At the GGA-PBE level, Tl3SbS3 [R3m] shows a density of 6.48 g/cm³ and a cohesive energy of 2.90 eV/atom.

According to r2SCAN meta-GGA, Li5MgZnN3 [#160] has a density of 2.97 g/cm³, an energy above competing phases of 14 meV/atom and a cohesive energy of 3.06 eV/atom.

According to r2SCAN meta-GGA, Hf4CoP [P4/mcc] has a bulk modulus of 145 GPa.

At the r2SCAN meta-GGA level, OsSbAs [#31] shows a calculated band gap of 0.71 eV.

At the GGA-PBE level, UNi2 [#194] shows a density of 13.61 g/cm³, an energy above competing phases of 0 meV/atom, a cohesive energy of 5.51 eV/atom and a states at Fermi level of 1.58 per eV per atom. Experimentally, it has a density of 13.46 g/cm³ (C14).

According to GGA-PBEsol, PrMg2PdSn [#139] has a logarithmic mean energy of the phonons that couple of 12.3 meV and a product of λ and the phonons' mean square energy of 67 meV².

According to GGA-PBE, Ce3Te [#221] has a calculated band gap of 0.00 eV.

According to r2SCAN meta-GGA, MnCoAs [#62] has a magnetic moment of 1.03 μB per atom.